Calculated properties

| formula | symmetry | system | theory | remark | result |
|---|---|---|---|---|---|
| hexagonal MnO (manganous oxide) | P63mc | with the lattice vectors of CdO | r2SCAN meta-GGA | - | mean distance to the nearest neighbour 2.198 Å; mean distance from the Mn site to its 4 nearest neighbours 2.206 Å |
| monoclinic Bi3SbS3 | P21/m | +2% (100) biaxial strain, out-of-plane dimension fixed | r2SCAN meta-GGA | - | mean distance to the nearest neighbour 2.709 Å; shortest distance from Sb to its first shell of neighbours 2.971 Å; longest distance from Sb to its first shell of neighbours 3.550 Å |
| tetragonal La5InSe4 | I4/m | +2% strain along the [110] axis, no transverse cell relaxation | r2SCAN meta-GGA | - | mean distance to the nearest neighbour 3.092 Å; shortest distance from La to its first shell of neighbours 3.085 Å; longest distance from La to its first shell of neighbours 3.206 Å |
| rhombohedral In2Al2PSb3 | R3m | with the lattice vectors of In2Ga2PSb3 | r2SCAN meta-GGA | - | mean distance to the nearest neighbour 2.625 Å; mean distance from the Al site to its 4 nearest neighbours 2.637 Å |
| tetragonal PtNi4 | I4/m | +2.4% (001) biaxial strain, out-of-plane dimension fixed | GGA-PBEsol | - | mean distance to the nearest neighbour 2.534 Å; shortest distance from Ni to its first shell of neighbours 2.524 Å; longest distance from Ni to its first shell of neighbours 2.620 Å |
| orthorhombic AlMo5 | Cmmm | +1.5% (010) biaxial strain, out-of-plane dimension fixed | r2SCAN meta-GGA | - | mean distance to the nearest neighbour 2.702 Å; shortest distance from Mo to its first shell of neighbours 2.652 Å; longest distance from Mo to its first shell of neighbours 3.291 Å |
| orthorhombic C2N2S3 | Pnma | with the lattice vectors of C2N2Se3 | r²SCAN+D3(BJ) | - | mean distance to the nearest neighbour 1.442 Å; mean distance from the S site to its first shell of neighbours 1.879 Å |
| BaAl2Hf2O8 | P-3 | on the lattice of BaAl2Ti2O8 | r2SCAN meta-GGA | - | mean distance to the nearest neighbour 1.826 Å; mean distance from the Hf site to its 4 nearest neighbours 1.927 Å |
| tetragonal Nb5MnPt4 | P4/mmm | with the lattice vectors of Nb5MnRh4 | r2SCAN meta-GGA | - | mean distance to the nearest neighbour 2.722 Å; mean distance from the Pt site to its 12 nearest neighbours 2.833 Å |
| Cr7Ge | Pm-3 | - | r2SCAN meta-GGA | doubtful | mean distance to the nearest neighbour 2.305 Å; shortest distance from Cr to its first shell of neighbours 2.229 Å |
| orthorhombic NbV2W9 | Immm | sheared by +1.8% between the [010] and [001] axes | r2SCAN meta-GGA | - | mean distance to the nearest neighbour 2.684 Å; shortest distance from W to its first shell of neighbours 2.663 Å; longest distance from W to its first shell of neighbours 3.208 Å |
| orthorhombic MgCoSn2 | Cmcm | with the lattice vectors of MgIrSn2 | r2SCAN meta-GGA | - | mean distance to the nearest neighbour 2.707 Å; mean distance from the Co site to its 9 nearest neighbours 2.783 Å |